Calculated properties

Q: What does r²SCAN+rVV10//rev-vdW-DF2 give for the reaction TiCpCl3(g) + 3/2 Si2H6(g) → TiSi2(s) + CpH(g) + SiCl2(g) + 7/2 H2(g) + HCl(g) (remark: this method missed its lab check, putting depositions too far uphill)?
A: The electronic reaction energy is 3.06 eV, the reaction free energy with each gas at 1 bar (200 °C) is 0.67 eV, the reaction free energy with each gas at 1 bar (300 °C) is 0.21 eV and the reaction free energy with each gas at 1 bar (400 °C) is -0.25 eV.